Computed values

formula & symmetry & functional & remark & result \\
\hline
orthorhombic AlAg2Sr6 & No. 69 & r2SCAN & - & lightness in the CIE L*a*b* color space 86; color coordinate a* -5; CIE 1976 b* coordinate 26; CIELAB chroma 26 \\
hexagonal Pd8CaBaB2 & No. 191 & r2SCAN & - & E_form -0.56 eV per atom \\
monoclinic Ag2Ca3Ba2 & No. 12 & r2SCAN & metallic, and in good metals electrons carry most of the heat & Pugh's ratio B/G 2.31; speed of longitudinal sound waves 2.83 km/s; shear-wave speed cs 1.48 km/s; mean acoustic wave velocity 1.66 km/s; Debye temperature θD 146 K; lower limit of lattice thermal conductivity 0.28 W/(m K) \\
orthorhombic Au3La2Sb & No. 69 & r2SCAN & - & interband ε2 at 0.5 eV 46; interband ε2 at 0.75 eV 28; interband ε2 at 1 eV 20; interband ε2 at 1.25 eV 16; interband ε2 at 1.5 eV 24; interband ε2 at 2 eV 17 \\